Calculated properties

compound	symmetry	method	remark	enthalpy of mixing ΔH_mix from the Pmmm end members Ca2IrRhN2 and Ca2RuRhN2 [meV per atom]
Ca4RuIrRh2N4	Fmmm, #69	optB88-vdW	doubtful: it includes the strain energy of another functional's geometry	-3.517